Simulation summary

[PET-OMAD-S (machine-learned potential)] Ni4ScTi7 (Cm, monoclinic), close pair: interaction energy of the pair (negative for attraction) = -0.435 eV
[MACE-MPA-0 (machine-learned potential)] CoN2Ti6Zn5 (Cm, monoclinic), close pair: interaction energy of the pair (negative for attraction) = -0.348 eV
[DFT-r2SCAN] AgCu3Pd5Y9 (Cm, monoclinic), close pair (remark: doubtful: the reference from which the result counts may be unsound): interaction energy of the pair (negative for attraction) = -0.007 eV
[AM05] Mn6Co6WGe5 (Cm), close pair (remark: doubtful: it includes the strain energy of another functional's geometry): interaction energy of the pair (negative for attraction) = -0.594 eV
[DFT-r2SCAN] FeIn4N4Ti7 (C2/m, monoclinic), close pair (remark: doubtful): interaction energy of the pair (negative for attraction) = 0.123 eV
[DFT-r2SCAN] Ba4NO5Sr2 (C2/c, monoclinic), far pair (remark: doubtful: it includes the strain energy of another functional's geometry): interaction energy of the pair (negative for attraction) = -0.059 eV
[DFT-r2SCAN] Sr4Zn3SF13 (P1), far pair (remark: doubtful: the reference from which the result counts may be unsound): interaction energy of the pair (negative for attraction) = -0.580 eV
[MS-B86bl] Nb2Sn4S6Se5Cl (Cm), close pair (remark: doubtful: it includes the strain energy of another functional's geometry): interaction energy of the pair (negative for attraction) = -0.148 eV
[r2SCAN+D3(BJ)-ATM] B2C13Mo10Zr10 (P1, triclinic), middle pair (remark: doubtful: the cells may differ in a second way, such as a distortion that only some of them made, so their differences needn't come from the stated change): interaction energy of the pair (negative for attraction) = 0.314 eV
[r2SCAN+D4] Ag2Cd4Tl2S7Cl (Cm), far pair (remark: doubtful: it includes the strain energy of another functional's geometry): interaction energy of the pair (negative for attraction) = -0.413 eV
[r2SCAN+SOC] Al27Ir8Ta (Cm, monoclinic), close pair (remark: doubtful: it includes the strain energy of another functional's geometry): interaction energy of the pair (negative for attraction) = -0.001 eV
[HSE03] C8Hf2Nb5Sc (P1, triclinic), close pair (remark: doubtful: it includes the strain energy of another functional's geometry): interaction energy of the pair (negative for attraction) = -0.100 eV
[HISS] Al3B4CGaN7 (P1, triclinic), middle pair (remark: doubtful: it includes the strain energy of another functional's geometry): interaction energy of the pair (negative for attraction) = -4.864 eV
[mBEEF] Ge5Sc10Ta (Amm2, orthorhombic), middle pair (remark: doubtful: it includes the strain energy of another functional's geometry): interaction energy of the pair (negative for attraction) = 0.186 eV
[DFT-HSE06] Al5As2Sb4Si (P1, triclinic), close pair (remark: doubtful: it includes the strain energy of another functional's geometry): interaction energy of the pair (negative for attraction) = 0.053 eV
[DFT-r2SCAN] Zn8CdSe9 (P1), far pair: interaction energy of the pair (negative for attraction) = -0.014 eV